{"formula": "bcc V", "case": "substitutional Mg dopant (Mg_V), 1 out of 32", "xc": "HSE06 hybrid DFT", "remark": "doubtful: it includes the strain energy of another functional's geometry", "energy of substitution [eV]": 1.3}
{"formula": "HfSi2", "sg": "#15", "case": "Zn-for-Si substitution (ZnSi) (next to 6 Hf and 2 Si), 1 out of 20", "xc": "r2SCAN meta-GGA", "energy of substitution [eV]": 0.0}